First-principles data

Compound; Space group; System; Theory; Remark; E_form [eV]
orthorhombic Au₅Pd₂Mg; Pbam; Au_{Pd} (q = 0) center, 32-atom cell, μ_i = μ_i(pure element); r2SCAN+D3(BJ); -; 0.41
tetragonal SnNi₆Hf; P4/mmm; Sn_{Hf} (q = 0) center, 32-atom cell, μ_i = μ_i(pure element); PBEsol; -; 1.35
SnSi3; P3m1; neutral Sn vacancy (site 1 of 3), 36-atom cell, Si-rich; LDA; doubtful: it includes the strain energy of another functional's geometry; 3.57
IrCoNi2Al4; I4mm; neutral Al-on-Ir antisite, 32-atom cell, from the pure elements; LDA; doubtful: it includes the strain energy of another functional's geometry; 2.13
Si3C2Ge; Pmn21; neutral Si-on-Ge antisite, 24-atom cell, from the pure elements; MACE-MPA-0 (machine-learned potential); -; -0.08
Sc5Bi4Te; I4/m; neutral Sc vacancy (next to 5 Bi and 1 Te), 30-atom cell, from the pure elements; HSE06; doubtful: it includes the strain energy of another functional's geometry; 1.79
orthorhombic Si₄C₃Ge; Pmc2₁; Ge_{Si} (q = 0) center (next to 2 C), 32-atom cell, μ_i = μ_i(pure element); SevenNet-0+D3(BJ) (machine-learned potential); -; 0.39
Sc5N4; R-3m; neutral Sc vacancy (site 1 of 3), 36-atom cell, N-rich; r2SCAN; -; 2.28
orthorhombic Al₆PtRh₅; Cmmm; v_{Al} (q = 0) center (next to 6 Al, 2 Pt and 6 Rh), 36-atom cell, μ_i = μ_i(pure element); HSE06; doubtful: it includes the strain energy of another functional's geometry; 2.37
BaMo2F8; Immm; neutral F vacancy (site 1 of 3), 33-atom cell, from the pure elements; r2SCAN; not the ground state; 5.62
hexagonal MoSeTe; P6₃mc; v_{Mo} (q = 0) center, 24-atom cell, μ_i = μ_i(pure element); rev-vdW-DF2; -; 3.68
HfSn3SSe7; P3m1; neutral Se vacancy (site 4 of 7), 36-atom cell, from the pure elements; HSE06+D3(BJ); doubtful: it includes the strain energy of another functional's geometry; 1.67